At the PBEsol level, intermetallic Ti$_2$NbCo$_9$ (Cmmm) (+2.4% uniaxial strain parallel to [100]) shows an average DOS within approximately ±0.4 eV of the Fermi level of 1.340 states/eV per atom, a strain energy of 6.302 meV/atom and a uniaxial stress (tension positive) of 7.613 GPa. At the PBE level, intermetallic Be$_{12}$Mn (I4/mmm) shows an average DOS within approximately ±0.4 eV of the Fermi level of 0.192 states/eV per atom, a degree of spin polarisation around E$_F$ of -18.29 % and a largest on-site spin moment of 1.736 Bohr magnetons. At the PBE+D3(BJ) level, ordered TiSe$_{0.5}$Te$_{1.5}$ (P-3m1) shows an average DOS within approximately ±0.4 eV of the Fermi level of 0.633 states/eV per atom. At the PBEsol level, PdAs2 (Pa-3) shows an average DOS within approximately ±0.4 eV of the Fermi level of 0.265 states/eV per atom. According to LDA, TaVN2 (P3m1) (-1% uniaxial strain along [0001]) has an average DOS within approximately ±0.4 eV of the Fermi level of 0.567 states/eV per atom. According to AM05, the lanthanum silicide La$_5$Si$_3$ (I4/mcm) has an average DOS within approximately ±0.4 eV of the Fermi level of 0.937 states/eV per atom. At the PBE level, HfTi3AlN3 (P-6m2) (+2% uniaxial strain along [11-20], other dimensions held) shows an average DOS within approximately ±0.4 eV of the Fermi level of 0.298 states/eV per atom. According to PBEsol, GeSi11C2 (R3m) (+2.4% biaxial strain in the (0001) plane, other dimensions held) has an average DOS within approximately ±0.4 eV of the Fermi level of 0.101 states/eV per atom, a strain energy of 12.81 meV/atom and an average in-plane normal stress (+ tensile, − compressive) of 4.816 GPa. According to RPBE, intermetallic CoCu$_5$Sn$_6$ (R-3) has an average DOS within approximately ±0.4 eV of the Fermi level of 0.458 states/eV per atom. According to PBE, WN (P63mc) (started as P63mc) has an average DOS within approximately ±0.4 eV of the Fermi level of 0.386 states/eV per atom. According to RPBE, intermetallic Ti$_3$Ta$_2$Al$_{11}$ (P4mm) has an average DOS within approximately ±0.4 eV of the Fermi level of 0.401 states/eV per atom. At the PBEsol level, the titanium tantalum niobium carbide Ti$_3$Ta$_2$Nb$_3$C$_4$ (P3m1) shows an average DOS within approximately ±0.4 eV of the Fermi level of 0.701 states/eV per atom.